HSE predicts that a C–Co defect pair (C<sub>Si</sub>–Co<sub>i</sub>) in c-silicon (charge 0, spin 1/2, about C2v symmetry, nucleus: Si with 1 C at 1.99 Å, 1 Co at 2.37 Å and 3 Si at 2.44 to 2.46 Å, 2.37 Å from the atom with the most spin, mean of 2 alike) has a N↑ − N↓ in the atom's Voronoi cell of 0.001 electrons, a spin-up minus spin-down p occupation in the atom's PAW sphere of 0.009 electrons and an atomic d spin population ρ<sub>d</sub> (PAW sphere) of -0.006 electrons.